Compound, Space group, Method, Result
CuNi2Se4, C2/m, GGA-PBEsol, volume 16.7 Å³/atom
GaAlIn2Se6, "P1, #1", r²SCAN, electron effective mass 0.19 m_e
ZnMg3CsPAs2, "Pmm2, #25", SCAN0, theoretical smallest direct gap 2.686 eV; median energy of the optical transitions 5.732 eV
Ni3TiGe2, "P63/mmc, #194", SCAN, density of states within about 0.4 eV of the Fermi level 0.668 states/eV per atom